First-principles data

1. C11H14O8 in P21: r²SCAN+rVV10 shifted to the HSE06 gap static refractive index n(0) 1.55, electronic part of the relative permittivity (ε$_{el}$) 2.41, refractive index at 589 nm 1.56, long-wavelength refractive-index anisotropy 0.085, Δn at 589 nm 0.091, Abbe number (ν$_d$) 62
2. Mg$_3$Co$_3$As$_4$O$_{16}$ in P2$_1$/c, no. 14: r²SCAN+U magnetic moment 0.00 Bohr magnetons per atom
3. Am$_3$Fr$_2$O$_6$ in C2/m, no. 12: HSE06 hybrid DFT calculated band gap 0.11 eV
4. CuYbSb in P6$_3$/mmc, no. 194: r2SCAN meta-GGA zz component of the Cu electric-field-gradient tensor in its principal axis system 5.52 ×10²¹ V/m², Cu quadrupolar asymmetry parameter η$_Q$ 0.00, Cu quadrupolar coupling magnitude 29.4 MHz, highest-frequency Cu NQR line 14.7 MHz, zz component of the Sb electric-field-gradient tensor in its principal axis system -7.32 ×10²¹ V/m², Sb quadrupolar asymmetry parameter η$_Q$ 0.00
5. Cu$_5$MgGe$_2$ in P4/mmm, no. 123: r2SCAN meta-GGA interband imaginary permittivity ε″ at 0.5 eV 28, interband imaginary permittivity ε″ at 0.75 eV 47, interband imaginary permittivity ε″ at 1 eV 29, interband imaginary permittivity ε″ at 1.25 eV 23, interband imaginary permittivity ε″ at 1.5 eV 21, interband imaginary permittivity ε″ at 2 eV 24
6. In$_3$Mo$_4$Ti$_2$C$_3$ in C2/c, no. 15: r2SCAN meta-GGA ρλ figure of merit along the worst transport axis 32.7 ×10⁻¹⁶ Ω m²
7. HfCuBi in I4/mmm: r²SCAN+rVV10 width of the hyperbolic region 0.00 eV, average interband ε₂ between 800 and 2500 nm 36
8. AgHf in P4/nmm, no. 129: r2SCAN meta-GGA number of electrons outside the atoms per formula unit 0.08
9. CsDy(C$_2$O$_4$)(SO$_4$)·H$_2$O in P2$_1$/c, no. 14: r²SCAN+rVV10 mean Bader effective charge Q$_B$ of Cs 0.92 e, mean Bader effective charge Q$_B$ of Dy 2.34 e, mean Bader effective charge Q$_B$ of H 0.64 e, mean Bader effective charge Q$_B$ of C 1.75 e, mean Bader effective charge Q$_B$ of S 4.11 e, mean Bader effective charge Q$_B$ of O -1.35 e
10. TlEuPS4 in Pnma: r²SCAN+rVV10 magnetic moment 0.00 Bohr magnetons per atom
11. ZnSc$_3$C$_4$ in Immm, no. 71: r2SCAN meta-GGA Sc 3d electron count per atom (filled states) 1.9, band center ε_3d − E$_F$ of occupied Sc states -2.92 eV, Zn 3d electron count per atom (filled states) 9.9, band center ε_3d − E$_F$ of occupied Zn states -7.65 eV, C 2p electron count per atom (filled states) 3.4, band center ε_2p − E$_F$ of occupied C states -4.63 eV
12. Pu$_3$F$_8$ in Pm-3m, no. 221: r2SCAN meta-GGA E$_{form}$ -4.00 eV/atom